DFT results

Q: What does r2SCAN meta-GGA give for an O vacancy (charge +1; the missing O was bonded to 3 In and 1 Ga; nearest metals In at 2.1 Å, In at 2.2 Å, In at 2.3 Å, Ga at 2.3 Å and Ga at 3.3 Å) in amorphous InGaZnO4 (remark: not checked against measurements; a learned potential made the glass; it may ionize in a larger cell; this form is never the stable one in HSE06)?
A: The standard deviation of the whole ESR pattern from In, Ga and H hyperfine splittings is 208.8 mT, the standard deviation of the whole ESR pattern from In, Ga and H hyperfine splittings (without the nucleus that adds most) is 95.2 mT and the participation ratio of the spin (as a share of a cell of about 170 atoms) is 0.088.